Simulation summary

crystal; space group; theory; remark; result
cubic Al-Sc compound Al2Sc; Fd-3m; PBEsol on rescaled r²SCAN geometries; not checked against measurements; bulk ballistic conductance per area at 300 K (along [1-21]) 0.547 ×10¹⁵ S/m²
cubic Os-Al compound OsAl; Pm-3m; PBEsol + non-self-consistent spin-orbit coupling on rescaled r²SCAN geometries; not checked against measurements; bulk ballistic conductance per area at 300 K (along [1-21]) 1.25 ×10¹⁵ S/m²
cubic OsSi (osmium silicide); Pm-3m; PBEsol + non-self-consistent spin-orbit coupling on rescaled r²SCAN geometries; not checked against measurements; bulk ballistic conductance per area at 300 K (along [110]) 0.342 ×10¹⁵ S/m²